r²SCAN+rVV10 predicts that Sn3GeTe4 (R3m) has an in-plane (ab) hole effective mass of 0.14 m₀ and an effective mass of holes in the c direction of 0.059 m₀.